First-principles data

Crystal & Symmetry & System & Theory & Remark & Result \\
\hline
VPtGe & P21/m & +3% biaxial strain in the (100) plane & DFT (PBEsol) & - & density of electronic states g(E) within roughly 0.2 eV on either side of the Fermi level 0.573 states/eV per atom; E_strain 19.66 meV per atom; mean biaxial stress (tension positive) 6.796 GPa \\
Ti3MoSi2 & Cmmm & - & HSE06 hybrid DFT & - & density of electronic states g(E) within roughly 0.2 eV on either side of the Fermi level 0.641 states/eV per atom \\
tetragonal Ga2LaGe2 & I4/mmm & - & DFT-LDA & - & density of electronic states g(E) within roughly 0.2 eV on either side of the Fermi level 0.377 states/eV per atom \\
tetragonal In2ZnTi & P4/mmm & - & DFT-LDA & - & density of electronic states g(E) within roughly 0.2 eV on either side of the Fermi level 0.358 states/eV per atom; mean Fermi speed 5.551 10⁵ m/s \\
hexagonal Ag2Ni3Ba & P6/mmm & fixed BaPt3Ag2 cell & TM & - & density of electronic states g(E) within roughly 0.2 eV on either side of the Fermi level 0.919 states/eV per atom; electron spin polarization in an energy window around EF -58.12 %; maximum local spin moment 0.275 Bohr magnetons \\
orthorhombic InAgSr & Imm2 & -2.25% biaxial (001) strain at constant perpendicular cell length & r2SCAN meta-GGA & - & density of electronic states g(E) within roughly 0.2 eV on either side of the Fermi level 0.538 states/eV per atom; E_strain 9.282 meV per atom; mean biaxial stress (tension positive) -2.515 GPa \\
tetragonal SnAuCu & I4mm & - & r2SCAN meta-GGA & doubtful: the k-mesh, or the interpolation on it, may be too coarse & density of electronic states g(E) within roughly 0.2 eV on either side of the Fermi level 0.296 states/eV per atom; mean Fermi speed 10.54 10⁵ m/s \\
monoclinic Ga2B2AsBi3 & C2 & - & DFT-LDA & - & density of electronic states g(E) within roughly 0.2 eV on either side of the Fermi level 0.019 states/eV per atom \\
monoclinic Au2Pt & C2/m & under uniaxial strain of +2.4% in the [100] direction & r²SCAN+SOC & - & density of electronic states g(E) within roughly 0.2 eV on either side of the Fermi level 0.480 states/eV per atom; tension-positive uniaxial stress 1.306 GPa \\
ScW & P4/nmm & - & rSCAN & - & density of electronic states g(E) within roughly 0.2 eV on either side of the Fermi level 0.731 states/eV per atom; mean Fermi speed 3.363 10⁵ m/s \\
orthorhombic AlZn2CuLa & Imm2 & - & HSE06 hybrid DFT & - & density of electronic states g(E) within roughly 0.2 eV on either side of the Fermi level 0.571 states/eV per atom \\
HgCu4 & I4/m & - & optB88-vdW & - & density of electronic states g(E) within roughly 0.2 eV on either side of the Fermi level 0.273 states/eV per atom \\